Within LAK ΔSCF on r²SCAN geometries, the metal atom (of those within 4 Å) whose 1s level changes most at interstitial H (charge +1) in non-crystalline InGaZnO4 formed by cooling at 3 kelvin per picosecond (remark: not checked against measurements; a learned potential made the glass; some sites include a lasting rearrangement of the glass) is found to have a scatter (1σ) of the core-level Ga 2p binding-energy shift (over 5 sites where that is Ga) of 0.26 eV and a scatter (1σ) of the core-level In 3d binding-energy shift (over 15 sites where that is In) of 0.24 eV.